First-principles data

| Crystal | Symmetry | Case | Functional | Remark | Result |
|---|---|---|---|---|---|
| Ga2Al | I4/mmm | - | optB88-vdW | doubtful | mean carrier speed at the Fermi energy 12.45 10⁵ m/s |
| SnAsGe2 | Pmm2 | P = 8 GPa | DFT (PBE) | - | mean carrier speed at the Fermi energy 9.821 10⁵ m/s |
| ZnAl | Fd-3m | in the LiAl lattice | WC | - | mean carrier speed at the Fermi energy 13.48 10⁵ m/s |
| HfN | P63/mmc | +3.6% strain along [0001], no Poisson relaxation | r2SCAN meta-GGA | doubtful | mean carrier speed at the Fermi energy 5.112 10⁵ m/s |
| SnGe | C2/m | (010)-plane biaxial strain: +1.5% | rSCAN | doubtful | mean carrier speed at the Fermi energy 9.170 10⁵ m/s |
| hcp Co | P63/mmc | +1.6% biaxial strain in (0001), no Poisson relaxation | PW91 | doubtful | mean carrier speed at the Fermi energy 3.264 10⁵ m/s; strain energy per atom 8.927 meV atom⁻¹ |
| AuTlTe2 | I-4m2 | on the lattice of AgTlTe2 | r2SCAN meta-GGA | - | mean carrier speed at the Fermi energy 7.226 10⁵ m/s |
| B2 ZrRu | - | P = 2 GPa | WC | doubtful | mean carrier speed at the Fermi energy 6.305 10⁵ m/s |
| AuInSe2 | P3m1 | - | optB88-vdW | doubtful | mean carrier speed at the Fermi energy 3.669 10⁵ m/s |
| PbCdTe2 | R-3m | (0001)-plane biaxial strain: -0.75% | DFT-LDA | - | mean carrier speed at the Fermi energy 5.236 10⁵ m/s; strain energy per atom 0.845 meV atom⁻¹; average in-plane stress (tensile positive) -0.555 GPa |
| B2 PdCu | Pm-3m | at 12 GPa | DFT (PBE) | - | mean carrier speed at the Fermi energy 3.693 10⁵ m/s |
| MnPd2Li | Fm-3m | on the lattice of MnPd2Sb | PBE+D2 | doubtful | mean carrier speed at the Fermi energy 7.227 10⁵ m/s |